According to DFT-PBE, monoclinic BaSb2 in P21/m, #11 (uniaxial strain ε = -1.5% along [010]) has an energy relative to the unstrained cell of 1.229 meV/atom and a uniaxial stress, positive in tension of -0.729 GPa.

At the MACE-MPA-0 (machine-learned potential) level, orthorhombic AgFeF4 in Cmmm, #65 (uniaxial strain ε = -0.5% along [100]) shows an energy relative to the unstrained cell of 0.132 meV/atom and a uniaxial stress, positive in tension of -0.553 GPa.